First-principles data

Ru(0001), with a quarter layer of O in hcp hollows (2×2), surface Ru atom (bonded to 9 Ru, and to S of the adsorbate; 1.2 Å below the adsorbate-free surface's top heavy atom) beside intact adsorbed HexSH, coverage 0.99 per nm² by r2SCAN on r2SCAN+rVV10 geometries → initial-state Bader charge of Ru (no core hole) 0.04 e, Bader charge of Ru with the core hole (hole charge included) -0.26 e